DFT results

Within CCSD(T)//ωB97X-D3(BJ), the gas-phase dissociative ionization e⁻ + SiH2MeCl → SiH2Me⁺ + Cl + 2 e⁻ (remark: not checked against measurements) is found to have a thermodynamic energy threshold E$_{thr}$ at 0 K of 12.13 eV.

the gas-phase dissociative electron attachment e⁻ + SiF(OMe) → Si(OMe)⁻ + F was studied in ωB97M-V//ωB97X-D3(BJ) (remark: not checked against measurements), where its thermodynamic energy threshold E$_{thr}$ at 0 K equals 6.22 eV.

Within ωB97M-V//ωB97X-D3(BJ), the gas-phase dissociative ionization e⁻ + W(CO)5(NCMe) → W(CO)4(NCMe)⁺ + CO + 2 e⁻ (NCMe: acetonitrile) (remark: not checked against measurements; far from the other functionals) is found to have a thermodynamic energy threshold E$_{thr}$ at 0 K of 8.54 eV.

Within ωB97M-V//ωB97X-D3(BJ), the gas-phase ion-pair formation e⁻ + MoO(OMe) → MoO⁻ + OCH3⁺ (rearranged) + e⁻ (remark: not checked against measurements; a ground state's spin is unsure) is found to have a thermodynamic energy threshold E$_{thr}$ at 0 K of 10.45 eV.

Within ωB97M-V//ωB97X-D3(BJ), the gas-phase dissociative ionization e⁻ + GaH2(OSiMe3) → GaH2 + OSiMe3⁺ (rearranged) + 2 e⁻ (remark: not checked against measurements) is found to have a thermodynamic energy threshold E$_{thr}$ at 0 K of 10.67 eV.

ion-pair production in the gas phase (e + SnF(OH)$_3$ → SnF(OH)$_2$⁺ + OH⁻ + e) was studied in CCSD(T)//ωB97X-D3(BJ) (remark: not checked against measurements), where its thermodynamic energy threshold E$_{thr}$ at 0 K equals 10.71 eV.

Within CCSD(T)//ωB97X-D3(BJ), the gas-phase ion-pair formation e⁻ + Ru(allyl)(CO) → Ru(allyl)⁻ + CO⁺ + e⁻ (remark: not checked against measurements; some of this molecule's thresholds have a large triples correction; a ground state's spin is unsure; lacks the spin-orbit correction) is found to have a thermodynamic energy threshold E$_{thr}$ at 0 K of 15.64 eV.

the gas-phase dissociative electron attachment e⁻ + SiI(NMe2) → Si(NMe2)⁻ + I was studied in CCSD(T)//ωB97X-D3(BJ) (remark: not checked against measurements; a ground state's spin is unsure), where its thermodynamic energy threshold E$_{thr}$ at 0 K equals 2.81 eV.

the gas-phase DEA reaction HfBr$_3$ + e⁻ → HfBr$_2$ + Br⁻ was studied in r2SCAN-D4//ωB97X-D3(BJ) (remark: not checked against measurements), where its thermodynamic energy threshold E$_{thr}$ at 0 K equals 1.41 eV.

the gas-phase dissociative electron attachment e⁻ + Ir(Me-amd) → Ir⁻ + Me-amd (Me-amd: N,N'-dimethylacetamidinato) was studied in ωB97M-V//ωB97X-D3(BJ) (remark: not checked against measurements), where its thermodynamic energy threshold E$_{thr}$ at 0 K equals 1.53 eV.

the gas-phase dissociative electron attachment e⁻ + Co(CO)(NO)(CNMe) → Co(CO)(NO)⁻ + CNMe (CNMe: methyl isocyanide) was studied in ωB97M-V//ωB97X-D3(BJ) (remark: not checked against measurements; spin-contaminated), where its thermodynamic energy threshold E$_{thr}$ at 0 K equals -0.04 eV.

Within CCSD(T)//ωB97X-D3(BJ), the gas-phase dissociative ionization e⁻ + GaMeI → GaMe + I⁺ + 2 e⁻ (remark: not checked against measurements) is found to have a thermodynamic energy threshold E$_{thr}$ at 0 K of 11.87 eV.

Within B2GP-PLYP-D3(BJ)//ωB97X-D3(BJ), the gas-phase dissociative ionization e⁻ + MoOCl(NEtMe) → MoCl(NEtMe) + O⁺ + 2 e⁻ (remark: not checked against measurements; a ground state's spin is unsure) is found to have a thermodynamic energy threshold E$_{thr}$ at 0 K of 20.42 eV.

Within PBE0-D3(BJ)//ωB97X-D3(BJ), the gas-phase DEA reaction SiHFI$_2$ + e⁻ → SiHI$_2$ + F⁻ (remark: not checked against measurements) is found to have a thermodynamic energy threshold E$_{thr}$ at 0 K of 2.82 eV.

Within PBE0-D3(BJ)//ωB97X-D3(BJ), the gas-phase dissociative electron attachment e⁻ + Co(CO)(NO)(OH2) → Co(CO)(NO)⁻ + H2O (remark: not checked against measurements) is found to have a thermodynamic energy threshold E$_{thr}$ at 0 K of -0.80 eV.

Within B2GP-PLYP-D3(BJ)//ωB97X-D3(BJ), the RhFCl⁻ + Cl dissociation channel of electron attachment to an isolated RhFCl$_2$ molecule (remark: not checked against measurements) is found to have a thermodynamic energy threshold E$_{thr}$ at 0 K of -1.01 eV.

Within PBE0-D3(BJ)//ωB97X-D3(BJ), the gas-phase dissociative ionization e⁻ + Hacnac → CH3C(O)CHC(CH3)NH + CH3⁺ + 2 e⁻ (parent molecule: 4-methylamino-3-penten-2-one) is found to have a thermodynamic energy threshold E$_{thr}$ at 0 K of 13.37 eV.

the gas-phase dissociative electron attachment e⁻ + SiCl2(NCO) → SiCl2 + NCO⁻ was studied in ωB97M-V//ωB97X-D3(BJ) (remark: not checked against measurements), where its thermodynamic energy threshold E$_{thr}$ at 0 K equals -0.50 eV.

Within B2GP-PLYP-D3(BJ)//ωB97X-D3(BJ), the gas-phase ion-pair formation e⁻ + SbH2(SiH3) → SbH(SiH3)⁺ (rearranged) + H⁻ + e⁻ (remark: not checked against measurements) is found to have a thermodynamic energy threshold E$_{thr}$ at 0 K of 10.28 eV.

the gas-phase ion-pair formation e⁻ + Hf(OMe)3(SMe) → Hf(OMe)3⁺ + SMe⁻ + e⁻ was studied in B2GP-PLYP-D3(BJ)//ωB97X-D3(BJ) (remark: not checked against measurements), where its thermodynamic energy threshold E$_{thr}$ at 0 K equals 8.11 eV.

the gas-phase ion-pair formation e⁻ + SiCl2(NMe2) → SiCl(NMe2)⁺ + Cl⁻ + e⁻ was studied in r2SCAN-D4//ωB97X-D3(BJ) (remark: not checked against measurements), where its thermodynamic energy threshold E$_{thr}$ at 0 K equals 7.70 eV.

Within PBE0-D3(BJ)//ωB97X-D3(BJ), the gas-phase dipolar dissociation e⁻ + TiF$_2$(NH$_3$) → TiF$_2$⁻ + NH$_3$⁺ + e⁻ (remark: not checked against measurements) is found to have a thermodynamic energy threshold E$_{thr}$ at 0 K of 10.41 eV.

Within ωB97M-V//ωB97X-D3(BJ), the gas-phase dissociative ionization e⁻ + W(OMe)3 → W(OMe)2⁺ + OCH3 + 2 e⁻ (remark: not checked against measurements) is found to have a thermodynamic energy threshold E$_{thr}$ at 0 K of 10.24 eV.

Within r2SCAN-D4//ωB97X-D3(BJ), the ionizing collision of an electron with a free RuH$_2$(CO)$_2$ molecule producing RuH(CO)$_2$ + H⁺ + 2e (remark: not checked against measurements) is found to have a thermodynamic energy threshold E$_{thr}$ at 0 K of 16.55 eV.

Within r2SCAN-D4//ωB97X-D3(BJ), the reaction MgH(CH=CH2)(g) + e⁻ → MgH(g) + C$_2$H$_3$⁻(g) (remark: not checked against measurements) is found to have a thermodynamic energy threshold E$_{thr}$ at 0 K of 2.30 eV.

Within r2SCAN-D4//ωB97X-D3(BJ), the gas-phase ion-pair formation e⁻ + GaEtCl2 → GaCl2⁻ + C2H5⁺ + e⁻ (remark: not checked against measurements) is found to have a thermodynamic energy threshold E$_{thr}$ at 0 K of 8.11 eV.

the ionizing collision of an electron with a free BH$_3$ molecule producing BH$_2$ + H⁺ + 2e was studied in r2SCAN-D4//ωB97X-D3(BJ) (remark: not checked against measurements), where its thermodynamic energy threshold E$_{thr}$ at 0 K equals 17.89 eV.

the gas-phase dissociative electron attachment e⁻ + Me2S → SMe + CH3⁻ (parent molecule: dimethyl sulfide) was studied in r2SCAN-D4//ωB97X-D3(BJ) (remark: not checked against measurements), where its thermodynamic energy threshold E$_{thr}$ at 0 K equals 2.98 eV.

Within PBE0-D3(BJ)//ωB97X-D3(BJ), the gas-phase dissociative ionization e⁻ + SnF4(OMe2) → SnF3(OMe2) + F⁺ + 2 e⁻ (remark: not checked against measurements) is found to have a thermodynamic energy threshold E$_{thr}$ at 0 K of 22.01 eV.

Within ωB97M-V//ωB97X-D3(BJ), the gas-phase ion-pair formation e⁻ + ScHCl2 → ScCl2⁺ + H⁻ + e⁻ (remark: not checked against measurements) is found to have a thermodynamic energy threshold E$_{thr}$ at 0 K of 9.38 eV.

the gas-phase dissociative ionization e⁻ + Sn(OH)(OiPr) → Sn(OiPr) + OH⁺ + 2 e⁻ was studied in B2GP-PLYP-D3(BJ)//ωB97X-D3(BJ) (remark: not checked against measurements), where its thermodynamic energy threshold E$_{thr}$ at 0 K equals 17.01 eV.

Within B2GP-PLYP-D3(BJ)//ωB97X-D3(BJ), the gas-phase dissociative ionization e⁻ + GaF → Ga + F⁺ + 2 e⁻ (remark: not checked against measurements) is found to have a thermodynamic energy threshold E$_{thr}$ at 0 K of 23.35 eV.